DFT results

| crystal | symmetry | method | remark | result |
|---|---|---|---|---|
| tetragonal RuNiRh | I4mm | rev-vdW-DF2 | - | average volume per atom 12.8 Å³ per atom |
| cubic Rb2CaCdF6 | Fm-3m | DFT (r2SCAN) | doubtful | hole effective mass (harmonic mean over directions) 1.623 mₑ |